Calculated properties

1. Re bulk diffusion in W (bcc): PBEsol (remark: the same calculation in r2SCAN missed its lab check) ΔE_sub of Re relative to the most stable Re state there 0.00 eV, E(Re_W + V_W pair) − E(most stable Re state there) 3.18 eV
2. Re grain-boundary diffusion in fcc Ir along the Σ5 (310)[001] symmetric tilt boundary: RPBE (remark: the same calculation in r2SCAN missed its lab check) ΔE_sub of Re relative to the most stable Re state there 0.00 eV, E(Re_Ir + V_Ir pair) − E(most stable Re state there) 1.29 eV, Re interstitial(cy) energy relative to the Re ground-state configuration there 1.71 eV